Calculated properties

PET-OMat-S (machine-learned potential) predicts that trigonal Ca₂SrTe₃ (space group P3̄m1) has a compression modulus of 35 GPa.